When TiV2Ru (space group F-43m) is calculated with LDA, the calculated electronic band gap is 0.0 eV.